Within DFT (r2SCAN), FeC2N4H2 (Pnnm) is found to have a heat of formation of 0.03 eV atom⁻¹.
Within DFT (r2SCAN), Ti3Sn (Pm-3n) (no spin) is found to have a crystallographic density D_x of 6.10 g/cm3, a cohesive energy (E_coh) of 4.64 eV atom⁻¹ and a total density of states (TDOS) at E_F of 1.684 per eV per atom. Experimentally, Ti3Sn (P63/mmc) has a density of 6 g/cm³.
Within DFT (r2SCAN), B2 YAu (Pm-3m) is found to have a shear modulus of elasticity of 35 GPa and a Young's modulus of 93 GPa.
FeNbCl6 (P1) was studied in hybrid DFT (HSE06), where its Heyd–Scuseria–Ernzerhof (HSE06) energy gap E_g equals 1.71 eV.
RbSnBr3 (R3c) was studied in DD-RSH-CAM with spin-orbit coupling, where its calculated band gap E_g equals 3.25 eV.
TlHgF3 (R3c) was studied in DFT (r2SCAN), where its total magnetic moment per atom equals 0.00 Bohr magnetons per atom.
Li6YAlO6 (R3) was studied in DFT (r2SCAN), where its calculated band gap E_g equals 5.30 eV.
Within DFT (r2SCAN), GdCr2GaGe (I4mm) is found to have a crystallographic density D_x of 7.20 g/cm3, a signed distance to the hull of all other phases (positive above) of 58 meV atom⁻¹, a cohesive energy (E_coh) of 3.96 eV atom⁻¹ and a total density of states (TDOS) at E_F of 0.38 per eV per atom.
Within r2SCAN+U, Li2V3O7 (P1) is found to have a total magnetic moment per atom of 0.25 Bohr magnetons per atom.
Mn2CoH7 (R-3m) was studied in DFT (r2SCAN), where its total magnetic moment per atom equals 0.00 Bohr magnetons per atom.
CsAu2As (Imma) was studied in hybrid DFT (HSE06), where its calculated band gap E_g equals 1.87 eV.
Within hybrid DFT (HSE06), Cs2AgCuF6 (Fm-3m) is found to have a largest local moment of 1.25 μB, a μ_0M of 0.00 T and an energetic preference for ferromagnetism over the lowest-lying alternative ordering of -10 meV per magnetic atom.
Within r2SCAN+rVV10, TlPaS3 (Fd-3m) is found to have a total magnetic moment per atom of 0.00 Bohr magnetons per atom.
Within PBEsol+DMFT at 600 K, paramagnetic, LiNi3Ga2O8 (R-3m) (double counting: following, kelvin: 600) is found to have a DMFT bandgap E_g in the PM phase of 0.0 eV and a maximum instantaneous local moment along a single axis (DMFT) of 1.35 μB.
CrV3AsSe3 (P3m1) was studied in DFT (r2SCAN), where its signed distance to the hull of all other phases (positive above) equals 38 meV atom⁻¹.
Within r2SCAN+rVV10, GeTa2Te4 (P2/m) is found to have a crystallographic density D_x of 8.55 g/cm3, a signed distance to the hull of all other phases (positive above) of 50 meV atom⁻¹, a cohesive energy (E_coh) of 4.77 eV atom⁻¹ and a total density of states (TDOS) at E_F of 0.20 per eV per atom.